Calculated properties

When cubic pyrochlore Cd2Re2O7 is calculated with r2SCAN meta-GGA, the cohesion energy is 4.92 eV per atom.
We ran r2SCAN meta-GGA on LiSrBO3 (P21/c, no. 14) and found that its cohesion energy is 5.87 eV per atom.
When MgB4 (Pnma, no. 62) is calculated with r2SCAN meta-GGA, the cohesion energy is 5.47 eV per atom.
We ran r2SCAN+rVV10 on ZrIr (Pm-3m) and found that its cohesion energy is 7.62 eV per atom.
We ran r2SCAN meta-GGA on YCo3B2 (P6/mmm, no. 191) and found that its cohesion energy is 5.50 eV per atom.
When VCo3 (P63/mmc, no. 194) is calculated with r2SCAN meta-GGA, the cohesion energy is 4.76 eV per atom.
We ran r2SCAN meta-GGA on alunite (KAl3(SO4)2(OH)6) and found that its cohesion energy is 4.74 eV per atom.
We ran r2SCAN meta-GGA on NiTa2O6 (P42/mnm, no. 136) and found that its cohesion energy is 6.87 eV per atom.
When PtCu3 (Pm-3m) is calculated with r2SCAN meta-GGA, the cohesion energy is 4.49 eV per atom.
When CeB6 (Pm-3m, no. 221) is calculated with r2SCAN+rVV10, the cohesion energy is 6.60 eV per atom.
We ran diffusion Monte Carlo on antifluorite Li2Se (at the r2SCAN geometry) and found that its cohesion energy is 3.38 eV per atom. When it is measured, the cohesive energy is 3.34 eV per atom (heats of formation).
We ran r2SCAN meta-GGA on o-LiBH4 and found that its cohesion energy is 3.22 eV per atom.
We ran r2SCAN meta-GGA on KBO2 (R-3c) and found that its cohesion energy is 5.63 eV per atom.
We ran r2SCAN meta-GGA on CaV2O6 (C2/m) and found that its cohesion energy is 5.98 eV per atom.
We ran r2SCAN+rVV10 on kagome Fe3Sn2 (R-3m) and found that its cohesion energy is 4.30 eV per atom.
We ran r2SCAN+rVV10 on Cs2AgF4 (Cmce, no. 64) and found that its cohesion energy is 3.55 eV per atom.
We ran r2SCAN meta-GGA on La3Ni (Pnma, no. 62) and found that its cohesion energy is 4.28 eV per atom.
We ran r2SCAN+rVV10 on zincblende InSb (F-43m, no. 216) and found that its cohesion energy is 2.92 eV per atom. Experimentally, it has a cohesive energy of 523 kJ/mol.
We ran r2SCAN meta-GGA on zincblende AlAs and found that its cohesion energy is 3.86 eV per atom. As measured, AlAs (F-43m) has a cohesive energy of 179 kcal/mol (zincblende).
When Co2FeSi (Fm-3m) is calculated with r2SCAN meta-GGA, the cohesion energy is 5.10 eV per atom.
When BiTeCl (P63mc, no. 186) is calculated with r2SCAN meta-GGA, the cohesion energy is 2.65 eV per atom.
We ran r2SCAN meta-GGA on LuFe2O4 (R-3m, no. 166) and found that its cohesion energy is 5.93 eV per atom.
When scheelite LiGdF4 is calculated with r2SCAN meta-GGA, the cohesion energy is 5.50 eV per atom.
We ran r2SCAN meta-GGA on K3NaSn3Se8 (P4/nbm, no. 125) and found that its cohesion energy is 3.17 eV per atom.
We ran r2SCAN meta-GGA on NaYbS2 (R-3m) and found that its cohesion energy is 4.16 eV per atom.
We ran RPA on delta-NbNi3 (at the r2SCAN geometry) and found that its cohesion energy is 5.20 eV per atom.
When Ga2Sn2S5 (Pna21, no. 33) is calculated with r2SCAN+rVV10, the cohesion energy is 3.85 eV per atom.
We ran r2SCAN+rVV10 on K4Si23 (Pm-3n, no. 223) and found that its cohesion energy is 4.29 eV per atom.
We ran r2SCAN meta-GGA on cubic BAs and found that its cohesion energy is 4.61 eV per atom.
We ran AFQMC on 1T-PtS2 (P-3m1, no. 164) (geometry optimized at the r²SCAN+rVV10 level) and found that its cohesion energy is 4.38 eV per atom. Experiment gives PtS2 (P-3m1) a cohesive energy of 4.25 eV per atom (heats of formation).